DFT results

monoclinic HfO2 (space group P21/c), Sr on Hf's site next to interstitial H, charge -1, C1 symmetry, local vibrational mode: the highest of 2, mainly a stretch of O-H
functional: r2SCAN
change in harmonic wavenumber upon deuteration at the defect's H site: -985.9 cm^-1
harmonic H/D frequency ratio with the defect's H replaced by D: 1.376
¹⁶O → ¹⁸O isotope shift of the harmonic frequency for an O atom 0.97 Å from the defect H atom: -11.2 cm^-1

α-quartz SiO₂ (space group P3₂21), phosphorus–oxygen defect pair (P_Si–Oᵢ), charge +1, C1 symmetry, local vibrational mode: the highest of 2, shared by the defect's P and O, in a phonon gap
functional: r2SCAN
remark: its lab check passed, but had no case like this
harmonic wavenumber shift Δν on substituting ¹⁸O for ¹⁶O at the defect's oxygen site: -26.1 cm^-1
harmonic ¹⁶O → ¹⁸O isotope shift for an O atom 1.47 Å from the defect O atom: -11.4 cm^-1

bixbyite In₂O₃, interstitial hydrogen atom (Hᵢ), charge +1, C1 symmetry, local vibrational mode: the highest of 4, mainly a stretch of O-H
functional: r2SCAN
remark: rough, as the stretch pulls hard on its neighbours
change in harmonic wavenumber upon deuteration at the defect's H site: -895.0 cm^-1
harmonic H/D frequency ratio with the defect's H replaced by D: 1.373
¹⁶O → ¹⁸O isotope shift of the harmonic frequency for an O atom 0.99 Å from the defect H atom: -10.8 cm^-1

2H-WSe₂, hydrogen–hydrogen defect pair (Hᵢ–Hᵢ), 2H polytype, at the measured lattice, charge 0, Ci but nearly C2h symmetry, local vibrational mode: the 3rd highest of 5, mainly a rattling of the whole H2 molecule
functional: r2SCAN
change in harmonic vibrational wavenumber upon substituting deuterium for both hydrogen atoms in the defect: -178.5 cm^-1
harmonic isotopic frequency ratio ω_H/ωD (D substituted at both H sites of the defect): 1.391

diamond cubic Si (space group Fd-3m), Au on Si's site next to interstitial H, charge +1, C1 symmetry, local vibrational mode: the 2nd highest of 2, mainly a stretch of Si-H
functional: r2SCAN
remark: a nearby empty level may soften the modes too much; less sure, as it changed much in a smaller cell; rough, as the stretch pulls hard on its neighbours
change in harmonic wavenumber upon deuteration at the defect's H site: -319.8 cm^-1
harmonic H/D frequency ratio with the defect's H replaced by D: 1.379
Δω_harm (²⁸Si→³⁰Si, one Si at 1.67 Å from defect H): -1.7 cm^-1

baddeleyite (ZrO₂), carbon–hydrogen defect pair (C_O–Hᵢ), charge +3, at a 3-fold site of O, C1 symmetry, local vibrational mode: the 2nd highest of 5, a bend or wag of H across its bond to C
functional: r2SCAN
change in harmonic wavenumber upon deuteration at the defect's H site: -371.3 cm^-1
harmonic H/D frequency ratio with the defect's H replaced by D: 1.350
¹²C→¹³C isotope shift of the harmonic frequency for the defect's C atom: -2.0 cm^-1
¹⁶O → ¹⁸O isotope shift of the harmonic frequency for an O atom 1.44 Å from the defect C atom: -2.2 cm^-1

alpha-Al₂O₃, hydrogen–oxygen defect pair (Hᵢ–Oᵢ), charge +1, C1 symmetry, local vibrational mode: the 3rd highest of 4, a bend or wag of H across its bond to O
functional: r2SCAN
change in harmonic wavenumber upon deuteration at the defect's H site: -299.9 cm^-1
harmonic H/D frequency ratio with the defect's H replaced by D: 1.326
¹⁶O → ¹⁸O isotope shift of the harmonic frequency for an O atom 1.05 Å from the defect H atom: -3.4 cm^-1

4H-SiC (space group P63mc), N on C's site next to interstitial O, 4H polytype, charge -1, Cs symmetry, local vibrational mode: the highest of 2 found about its light atoms
functional: r2SCAN
remark: further local modes may be missing
harmonic wavenumber shift Δν on substituting ¹⁸O for ¹⁶O at the defect's oxygen site: -28.7 cm^-1

monoclinic ordered Hf₀.₅Zr₀.₅O₂ (space group Pc), gallium–nitrogen defect pair (Ga_Hf–N_O), polar orthorhombic phase, Hf and Zr in alternate (001) planes, charge +2, at a 4-fold site of O, C1 symmetry, local vibrational mode: the only one
functional: r2SCAN
remark: its lab check passed, but had no case like this
isotopic shift in harmonic frequency on replacing the defect's ¹⁴N with ¹⁵N: -18.7 cm^-1
¹⁶O → ¹⁸O isotope shift of the harmonic frequency for an O atom 1.43 Å from the defect N atom: -13.2 cm^-1

monoclinic InGaZnO₄ (indium gallium zinc oxide) (space group P2/m), silicon–silicon defect pair (Si_Ga–Si_Ga), Ga and Zn ordered in rows, charge +2, Ci but nearly C2h symmetry, local vibrational mode: the highest of 8
functional: r2SCAN
remark: its lab check passed, but had no case like this
isotopic shift of the harmonic frequency on replacing both ²⁸Si atoms of the defect with ³⁰Si: -12.0 cm^-1

β-Ga₂O₃ (space group C2/m), lithium–hydrogen defect pair (Li_Ga–Hᵢ), charge +1, at a 4-fold site of Ga, Cs symmetry, local vibrational mode: the highest of 2 found about its light atoms, mainly a stretch of O-H
functional: r2SCAN
remark: further local modes may be missing
change in harmonic wavenumber upon deuteration at the defect's H site: -996.2 cm^-1
harmonic H/D frequency ratio with the defect's H replaced by D: 1.374
¹⁶O → ¹⁸O isotope shift of the harmonic frequency for an O atom 0.97 Å from the defect H atom: -11.7 cm^-1

wurtzite ZnO (space group P6₃mc), interstitial hydrogen atom (Hᵢ), charge +1, C3v symmetry, local vibrational mode: the highest of 3, mainly a stretch of O-H
functional: r2SCAN
change in harmonic wavenumber upon deuteration at the defect's H site: -1008.6 cm^-1
harmonic H/D frequency ratio with the defect's H replaced by D: 1.375
¹⁶O → ¹⁸O isotope shift of the harmonic frequency for an O atom 0.97 Å from the defect H atom: -11.6 cm^-1

hexagonal GaN, silicon–nitrogen defect pair (Si_Ga–Nᵢ), charge 0, Cs symmetry, local vibrational mode: the 11th highest of 11, in a phonon gap
functional: r2SCAN
remark: its lab check passed, but had no case like this
isotopic shift in harmonic frequency on replacing the defect's ¹⁴N with ¹⁵N: -0.6 cm^-1
Δω_harm (²⁸Si→³⁰Si at defect Si): -3.0 cm^-1

β-Si3N4 (space group P63/m), B on Si's site next to C on N's site, charge +2, C1 symmetry, local vibrational mode: the 2nd highest of 3
functional: r2SCAN
isotopic shift Δν in the harmonic approximation (¹⁰B relative to ¹¹B at the B atom of the defect): 31.6 cm^-1
ν_harm(¹⁵N) − ν_harm(¹⁴N) for substitution of one N at a distance of 1.47 Å from the defect B: -7.6 cm^-1